Simulation summary

With r²SCAN+rVV10, we obtain for tetragonal (P42/nmc) HfO2 with Y on 6.25% of the cation sites and H on 3.12% of the anion sites (stress-free, one quasi-random Hf30Y2O62H2 cell) an ECN(H) of 2.7 and an average bond length of H of 2.104 angstrom.